Calculations on Sr₂Y₂O₅ (Pbam, orthorhombic) with r2SCAN yield a signed distance to the hull of all other phases (positive above) of 48 meV/atom and a crystal binding energy relative to isolated atoms of 6.33 eV atom⁻¹.